{"formula": "HgGeNAs", "sg": "P3m1, No. 156", "case": "(11-20) facet, 7.7 Å thick film", "xc": "TPSS", "remark": "doubtful: it includes the strain energy of another functional's geometry", "surface energy γ [J/m²]": 0.31}
{"formula": "Mo2Ta", "sg": "Cmcm, No. 63", "case": "(001) facet, 9.0 Å thick film", "xc": "WC", "remark": "doubtful: it includes the strain energy of another functional's geometry", "surface energy γ [J/m²]": 3.16}